Simulation summary

Compound	Space group	Case	Functional	Result
trigonal AlAs$_{3}$In$_{2}$	P$\bar{3}$m1	-	HSE06	density of states within about 0.2 eV of the Fermi level 0.403 states/eV per atom
Y3CTe	Cmcm	-	r2SCAN+SOC	density of states within about 0.2 eV of the Fermi level 0.669 states/eV per atom
(110) tetragonal AuTi$_{4}$Zn surface	P4/mmm	thickness t = 8.5 Å	BLYP	density of states within about 0.2 eV of the Fermi level 1.540 states/eV per atom
Fe5Si	P-3m1	(11-20) surface, 5.9 Å film	HSE12s	density of states within about 0.2 eV of the Fermi level 0.262 states/eV per atom; spin polarisation near the Fermi level 10.04 %; largest spin moment on one atom 3.192 μB
(11$\bar{2}$0) rhombohedral InNZr$_{2}$ surface	R$\bar{3}$m	thickness t = 9.8 Å	HSE12s	density of states within about 0.2 eV of the Fermi level 0.369 states/eV per atom
Au$_{4}$HfSc	-	(010)-cut slab, t$_{film}$ ≈ 9 Å, surface ∥ parent {100}_tet	WC	density of states within about 0.2 eV of the Fermi level 0.532 states/eV per atom
(100) tetragonal CaGe$_{6}$Ni$_{4}$ surface	I$\bar{4}$2m	thickness t = 9.4 Å	r2SCAN+SOC	density of states within about 0.2 eV of the Fermi level 0.514 states/eV per atom
NpRu2Si2	I4/mmm	(100) surface, 6.2 Å film	r2SCAN	density of states within about 0.2 eV of the Fermi level 0.668 states/eV per atom; spin polarisation near the Fermi level 30.54 %; largest spin moment on one atom 3.880 μB